Sr$_{2}$SiO$_{4}$ (distrontium silicate) (space group Fddd) by mTASK → calculated band gap 7.50 eV